DFT results

DFT (PBEsol) predicts that wurtzite ZnO in P63mc (ε_biax = -2.4% in the (0001) plane, all other strains zero) has an average in-plane normal stress (+ tensile, − compressive) of -8.542 GPa.

DFT (PBE) predicts that ordered Mo0.5W0.5O3 in P4mm ((001) plane strained biaxially by -2.4%) has an average in-plane normal stress (+ tensile, − compressive) of -7.599 GPa.

DFT (PBEsol) gives NaLaSn2O6 in I-42m (-2% biaxial strain in the (110) plane) an average in-plane normal stress (+ tensile, − compressive) of -6.657 GPa.

DFT (PBE) gives zinc-blende ZnSe in F-43m (+1% biaxial strain in the (001) plane) (remark: doubtful) an average in-plane normal stress (+ tensile, − compressive) of 0.715 GPa.